| crystal | space group | system | method | result |
|---|---|---|---|---|
| Cs2EuCl4 | I4/mmm | - | r2SCAN+SOC | orbital contribution to the Eu magnetic moment with spins oriented along the c axis -0.003 μB |
| diamond-cubic germanium | Fd-3m | Al-Al pair (Al_Ge–Al_Ge) | HSE06 | total magnetic moment in charge state 0 0 μB |
| Ti2Pt2InSb | I-42d | positive charge carriers (holes) | HSE06+SOC | thermoelectric power at 300 K and a carrier density of 1e+18 cm⁻³ 635 μV K⁻¹; thermoelectric power at 300 K and a carrier density of 1e+19 cm⁻³ 437 μV K⁻¹; thermoelectric power at 300 K and a carrier density of 1e+20 cm⁻³ 245 μV K⁻¹; thermoelectric power at 300 K and a carrier density of 1e+21 cm⁻³ 86 μV K⁻¹ |
| Zn2TeSe | P3m1 | - | r2SCAN+rVV10 | rms vibrational amplitude of zinc along a single axis at T = 0 K 0.049 angstrom; rms vibrational amplitude of tellurium along a single axis at T = 0 K 0.039 angstrom; rms vibrational amplitude of selenium along a single axis at T = 0 K 0.043 angstrom |
| film of CuPd (110) on SiO2 (111) (α-cristobalite structure) | - | - | r2SCAN+rVV10 | interfacial separation 2.59 angstrom |
| Sc3CuAu2 | P4/mmm | - | r2SCAN | electric field gradient V_zz at Au -4.73 ×10²¹ V/m²; Au-site field-gradient asymmetry parameter 0.00 |
| CaSbAs | Cmcm | - | r2SCAN+rVV10 | fraction of daylight transmitted by a 10-nm-thick film 41 % |
| stage-1 rubidium graphite | - | - | HSE06+SOC | thermoelectric power of the undoped crystal at 900 K with density-of-states scattering -1 μV K⁻¹ |